{"compound": "Y₃ScIn₄ (110) surface", "space_group": "P4/mmm", "system": "t_film = 10.3 Å", "method": "AM05", "average DOS within approximately ±0.2 eV of the Fermi level [states/eV per atom]": 0.902}
{"compound": "NaLuPd₆O₈", "space_group": "Pm3̄", "system": "neutral interstitial O (Oᵢ), 32-atom host supercell, chemical potentials taken from the elemental phases", "method": "r²SCAN", "formation energy E_f [eV]": 2.49}